Computed values

Zn3CdSe4 (Amm2) by vdW-DF-cx → mixing enthalpy with respect to P42/mnm ZnSe and P42/mnm CdSe 9.791 meV atom⁻¹